Calculated properties

| crystal | space group | case | theory | result |
|---|---|---|---|---|
| tetragonal ordered BeMg0.5Hg0.5Se2 | I-4, tetragonal | - | GGA-PBEsol | atomic volume 21.4 Å^3/atom |
| tetragonal Ta2HfVN4 | P4mm, tetragonal | at the lattice parameters of Ta2NbVN4 | r2SCAN meta-GGA | density of electronic states g(E) within roughly 0.2 eV on either side of the Fermi level 0.433 states/eV per atom |
| tetragonal HfZr2Rh | P4/mmm, tetragonal | - | GGA-PBEsol | wavenumber of the lowest-lying optical phonon at the Brillouin zone centre (negative if imaginary) 106.0 1/cm |
| ZrSiS | P4/nmm | - | PET-OMAD-S (machine-learned potential) | C44 78.31 GPa; Poisson's ratio (Voigt–Reuss–Hill average) 0.234; polycrystalline longitudinal elastic wave velocity vl 6.930 km/s; polycrystalline transverse sound velocity 4.081 km/s; elastic Debye temperature θD 528.3 K |
| C6N4 | P21/c | at 1 GPa | r2SCAN+D3(BJ) | maximum first-shell bond length around carbon 1.416 angstrom; volume strain εV -7.488 % |
| trigonal InSiS3 | P-31m, trigonal | -0.5% (0001) biaxial strain | rVV10 | wavenumber of the lowest-lying optical phonon at the Brillouin zone centre (negative if imaginary) 44.52 1/cm |
| monoclinic ordered Sc0.5Al0.25Ga0.25N | C2/m, monoclinic | - | vdW-DF3-opt2 | hole effective mass mh* harmonically averaged over directions 0.609 mₑ |
| rhombohedral ordered Hg0.25Zn0.75S0.5Te0.5 | R3m, rhombohedral | - | r2SCAN meta-GGA | theoretical density 5.854 g/cm^3; mean nearest-neighbour (NN) spacing 2.467 angstrom; cell parameter a 4.133 angstrom; lattice parameter c 41.20 angstrom; mean Hg-site bond distance (CN = 4) 2.763 angstrom |